First-principles data

## α-cristobalite SiO2(101) with 4.9 single silanols per nm², band of the O-H stretch of OH bonded to Si (one mode per cell) at the reacting site after the step O-SiMe3* + AlCl3 → O-AlCl2* + SiMe3Cl (earlier: SiMe3(NMe2) binds at O-H and loses NMe2 as HNMe2), 1.6 nm² cell
PBEsol results
remark: such values missed their lab check in r2SCAN+rVV10; the product may have lower forms
harmonic vibrational wavenumber ν̃: 3658 1/cm